formula	case	theory	¹H A-tensor principal component of least magnitude [MHz]	intermediate-magnitude principal value of the ¹H hyperfine tensor [MHz]	largest-magnitude principal value of the ¹H hyperfine tensor [MHz]
m-O2Zr	H_i-Nb_Zr pair, charge +1, spin 1/2, about C1 symmetry, nucleus: H with 1 O at 0.98 Å and 1 Nb at 2.34 Å, part of the defect, 2.34 Å from the atom with the most spin	HSE	10.2	11.1	26.9